Compound; Symmetry; Method; Result
Ni₂TiO₄; Cmmm, #65; r²SCAN; "D_calc 5.27 g/cm3; formation energy with respect to competing phases 95 meV atom⁻¹; atomisation energy per atom 5.63 eV/atom"
CsMn₄As₃; P4/mmm, #123; r2SCAN+rVV10; "D_calc 5.18 g/cm3; atomisation energy per atom 3.56 eV/atom"
Ni4GaGe; Pmc21; r²SCAN; "D_calc 9.12 g/cm3; formation energy with respect to competing phases -3 meV atom⁻¹; atomisation energy per atom 4.53 eV/atom; density of states at the Fermi level 0.36 per eV per atom"
Cs2KBiCl6; P42/m; r2SCAN+rVV10; "D_calc 3.81 g/cm3; formation energy with respect to competing phases 7 meV atom⁻¹; atomisation energy per atom 3.25 eV/atom"
Sr₂OsH₆; Fm3̄m, #225; r²SCAN; "D_calc 5.58 g/cm3; atomisation energy per atom 3.55 eV/atom"
Na11Mn8(PO4)P8; P2; r²SCAN; "D_calc 2.96 g/cm3; formation energy with respect to competing phases 43 meV atom⁻¹; atomisation energy per atom 3.57 eV/atom"
ZrVF6; P63/mmc; r2SCAN+U; "D_calc 3.13 g/cm3; formation energy with respect to competing phases 52 meV atom⁻¹"
YThTeBr₅; Pm, #6; rev-vdW-DF2; "D_calc 5.88 g/cm3; formation energy with respect to competing phases 80 meV atom⁻¹"